| crystal | symmetry | case | functional | surface energy σ [J/m^2] |
|---|---|---|---|---|
| ordered Ba0.5Ca0.5F2 (0 4 1) | Cmc2_1 | - | r2SCAN+rVV10 | 0.5 |
| corundum-type Ti2O3 | R-3c | (11-23) surface | r2SCAN | 1.6 |